DFT results

Calculations on the gas-phase protolysis TaH3Cp2 + N2H4 → TaH3(NH2NH)Cp + CpH with ωB97X-D3(BJ) yield a Ta-N bond length in the first product (bond formed by the reaction) of 1.99 Å, a Mayer bond order (MBO) of the newly formed Ta–N bond in the first product of 1.47, a partial atomic charge (Hirshfeld) on Ta in product 1 of 0.32 e, a r_H–C (new bond in product 2) of 1.11 Å and a second-product Mayer bond order for the newly created H–C bond of 0.92.